According to r²SCAN+rVV10, Sn(NMe2)4 adsorbed on bare Pt(111) (molecularly adsorbed at 0.94 per nm²) (remark: partly dissociated, with a bond stretched by over 18%) has a shortest Sn(adsorbate)-Pt(surface) bond length of 2.71 Å, a shortest N(adsorbate)-Pt(surface) bond length of 2.08 Å, a largest change in Sn–N bond distance upon adsorption of 0.372 Å and a largest change in C–N bond distance upon adsorption of 0.013 Å.